OFR2 predicts that FeB-type ZrGe (at p = 2 GPa) has an electronic density of states near the Fermi level (within about 0.2 eV) of 0.237 states/eV per atom.
vdW-DF-cx gives AuSe (I4/m) an electronic density of states near the Fermi level (within about 0.2 eV) of 0.288 states/eV per atom.
r2SCAN meta-GGA gives Hf2Mo3 (R-3m) an electronic density of states near the Fermi level (within about 0.2 eV) of 0.884 states/eV per atom.
DFT (PBEsol) gives Ag3Pt5 (Amm2) ((001)-plane biaxial strain: +0.5%) an electronic density of states near the Fermi level (within about 0.2 eV) of 0.805 states/eV per atom, an E(ε) − E(0) of 0.831 meV atom⁻¹ and an average in-plane normal stress (+ tensile, − compressive) of 1.647 GPa.